crystal, case, method, remark, ΔBE(Mg 2p3/2) vs. the substrate peak [eV]
bare MgO(100) surface, "surface Mg atom (bonded to 5 O, and to N of the adsorbate; 0.1 Å above the adsorbate-free surface's top heavy atom; one of 2 alike) beside intact adsorbed SiH2(NHtBu)2, coverage 0.71 per nm²", PBEsol ΔSCF on r²SCAN+rVV10 geometries, "its lab check passed, but had no case like this", 0.57